Computed values

- diamond cubic elemental silicon, substitutional C atom neighboring a substitutional N atom (C_{Si}–N_{Si}), charge 0, spin 1/2, about C3v symmetry, nucleus: Si with 4 Si at 2.35 to 2.40 Å, 3.74 Å from the atom with the most spin, mean of 6 alike: PBEsol on HSE06 geometries (remark: sensitive to the k-mesh) net spin within the atom's Voronoi cell 0.010 electrons